1. amorphous InGaZnO4 of low density (5.24 g/cm³), Ga atom (bonded to 4 O; 3.05 Å from the defect) at an O vacancy (charge +2; the missing O was bonded to 2 Ga and 1 Zn; nearest metals Zn at 2.8 Å, Ga at 3.0 Å, Ga at 3.1 Å, Ga at 3.1 Å and Zn at 3.1 Å): r²SCAN (remark: such values missed their lab check; a learned potential made the glass; includes a lasting rearrangement of the glass) quadrupole interaction constant C_Q of the ⁷¹Ga nucleus -21.0 MHz, electric field gradient asymmetry parameter 0.38
2. amorphous oxide with a metal composition of In:Ga:Zn = 2:2:1, Ga atom (bonded to 4 O; 3.08 Å from the defect) at interstitial H (charge -1; as a hydroxyl; nearest metals Ga at 2.6 Å, In at 2.6 Å, Ga at 2.6 Å, In at 2.7 Å and Ga at 3.1 Å): HSE06 on r2SCAN geometries (remark: such values missed their lab check; a learned potential made the glass; it may ionize in a larger cell; metals trap two of the electrons, and in HSE06 such forms are almost never as stable as charge +1) quadrupole interaction constant C_Q of the ⁷¹Ga nucleus -8.3 MHz
3. amorphous oxide with a metal composition of In:Ga:Zn = 2:1:2, Ga atom (bonded to 4 O at 1.79 to 1.87 Å) (the higher in coupling of 2 such), pristine, quenched model 4: HSE06 on r2SCAN geometries (remark: such values missed their lab check; a learned potential made the glass) quadrupole interaction constant C_Q of the ⁷¹Ga nucleus -13.8 MHz
4. amorphous Ga-Zn oxide (Ga:Zn = 2:1), Ga atom (bonded to 4 O; 3.70 Å from the defect) at an O vacancy (charge 0; the missing O was bonded to 2 Ga and 2 Zn; nearest metals Ga at 1.4 Å, Ga at 1.6 Å, Zn at 2.1 Å, Zn at 2.6 Å and Ga at 3.4 Å): r²SCAN (remark: such values missed their lab check; a learned potential made the glass) quadrupole interaction constant C_Q of the ⁷¹Ga nucleus 30.0 MHz, electric field gradient asymmetry parameter 0.49